DFT results

With r2SCAN+rVV10, we obtain for ordered HgI1.5Br0.5 in #8 a V/N of 37.5 Å3/atom.